Ga4Al3Sb7 [R3m]; DFT-PBEsol; transverse wave speed c_T in a polycrystalline solid 2.466 km/s; Θ_D (elastic) 266.1 K
MgGa2SeSTe2 [P1]; MACE-MPA-0 (machine-learned potential); transverse wave speed c_T in a polycrystalline solid 1.938 km/s; Θ_D (elastic) 209.1 K
Y4BiAsO4 [Cmmm]; HSE12s; transverse wave speed c_T in a polycrystalline solid 2.426 km/s; Θ_D (elastic) 302.1 K
ordered Ti2BiSb0.5As2.5 [Pm]; PET-MAD-S 1.6 (machine-learned potential); transverse wave speed c_T in a polycrystalline solid 2.522 km/s; Θ_D (elastic) 310.0 K
AgCuIn2SeSTe2 [P1]; MACE-MPA-0 (machine-learned potential); transverse wave speed c_T in a polycrystalline solid 1.630 km/s; Θ_D (elastic) 177.4 K
BaHfSbP [Cm]; SevenNet-l3i5 (machine-learned potential); transverse wave speed c_T in a polycrystalline solid 1.982 km/s; Θ_D (elastic) 215.2 K
RbKSe5 [Cm]; DFT-PBEsol; transverse wave speed c_T in a polycrystalline solid 1.587 km/s; Θ_D (elastic) 171.6 K
Na2TlBiI4Br2 [P1]; PET-OMat-S (machine-learned potential); transverse wave speed c_T in a polycrystalline solid 0.945 km/s; Θ_D (elastic) 91.49 K
ZnCo2In [P4/mmm]; DFT-PBEsol; transverse wave speed c_T in a polycrystalline solid 2.868 km/s; Θ_D (elastic) 405.9 K
ordered AuAlS1.5Se0.5 [C2]; DFT-PBEsol; transverse wave speed c_T in a polycrystalline solid 1.747 km/s; Θ_D (elastic) 212.1 K
MgZn2Cd3Se3Te3 [Cm]; DFT-PBEsol; transverse wave speed c_T in a polycrystalline solid 1.766 km/s; Θ_D (elastic) 192.7 K
InGa3NAs3 [Pm]; DFT-HSE06; transverse wave speed c_T in a polycrystalline solid 2.853 km/s; Θ_D (elastic) 344.0 K
MgIn2Ru3Ir3Sn3 [Imm2]; SevenNet-l3i5 (machine-learned potential); transverse wave speed c_T in a polycrystalline solid 1.137 km/s; Θ_D (elastic) 150.5 K
HfZrZnIn [I4/mmm]; PET-OMAD-S (machine-learned potential); transverse wave speed c_T in a polycrystalline solid 2.195 km/s; Θ_D (elastic) 272.3 K
LuScTi2O7 [C2]; DFT-PBEsol; transverse wave speed c_T in a polycrystalline solid 3.075 km/s; Θ_D (elastic) 432.6 K
CuAgHgSnSe4 [I-4]; DFT-PBEsol; transverse wave speed c_T in a polycrystalline solid 1.608 km/s; Θ_D (elastic) 183.0 K
Mn2GeS4 [I-42m]; DFT-PBEsol; transverse wave speed c_T in a polycrystalline solid 2.141 km/s; Θ_D (elastic) 259.1 K
B2PN [R3m]; DFT-r2SCAN; transverse wave speed c_T in a polycrystalline solid 7.871 km/s; Θ_D (elastic) 1249 K
SrGa2Se2Te2 [Cccm]; DFT-HSE06; transverse wave speed c_T in a polycrystalline solid 1.781 km/s; Θ_D (elastic) 188.2 K
Cd4Se3O [Cm]; DFT-r2SCAN; transverse wave speed c_T in a polycrystalline solid 1.450 km/s; Θ_D (elastic) 166.4 K
ScYN2 [Pmmm]; DFT-r2SCAN; transverse wave speed c_T in a polycrystalline solid 5.236 km/s; Θ_D (elastic) 730.2 K
Mg3Zn3S2Se2Te2 [C2]; MACE-MPA-0 (machine-learned potential); transverse wave speed c_T in a polycrystalline solid 2.215 km/s; Θ_D (elastic) 248.4 K
Al4PAs3 [Pmm2]; AM05; transverse wave speed c_T in a polycrystalline solid 3.502 km/s; Θ_D (elastic) 411.7 K
PdAu [Pmma]; DFT-r2SCAN; transverse wave speed c_T in a polycrystalline solid 1.653 km/s; Θ_D (elastic) 219.3 K